## TaNbPt2Zn8 (C2/m, No. 12)
SG4 results
cell volume per atom: 14.6 Å3/atom